Calculated properties

* ZnFrAs (P$\bar{6}$m2): PET-MAD-S 1.6 (machine-learned potential) formation energy from the elements -0.52 eV per atom
* RuCo$_3$Y$_2$Si$_2$Ge$_2$ (Pmm2), superlattice with a 1 + 1 repeat: PBEsol (remark: doubtful) maximum spin magnetic moment on a single atom 0.140 Bohr magnetons
* In$_2$SeS, 2D sheet: LDA (remark: doubtful) electron affinity 4.49 eV
* MgPd3 (Pmmn): LDA near-Fermi-level density of states (DOS, window half-width ≈ 0.4 eV) 0.794 states/eV per atom